First-principles data

orthorhombic Ca₂Pd₂Al (Immm) | DFT (r2SCAN) | absorption cross section per particle volume (C_abs/V) for a small sphere immersed in water, 400 to 700 nm 35 μm²/μm³ | absorption cross section per particle volume (C_abs/V) for a small sphere immersed in water, 700 to 1350 nm 6.4 μm²/μm³
monoclinic In₂V₂O₇ (Cm) | r2SCAN+U shifted to the HSE06 gap | static index of refraction (electronic only) 2.27 | optical dielectric constant 5.17 | n(589 nm) 2.65 | zero-frequency electronic birefringence Δn(0) 0.741 | birefringence (λ = 589 nm) 1.391 | photon energy at which the direct absorption coefficient reaches 1 μm⁻¹ 2.48 eV
hexagonal Ti₃MnRu₂Al₃ (P6̄2m) | DFT (r2SCAN) | bulk elastic modulus 172 GPa
monoclinic Sr₂RhF₈ (C2/m) | r2SCAN shifted to the HSE06 gap | nb(589 nm) 1.57 | principal refractive index at 589 nm (axis inclined 39° to c) 1.60 | index of refraction at 18° to the a-axis for a wavelength of 589 nm 1.70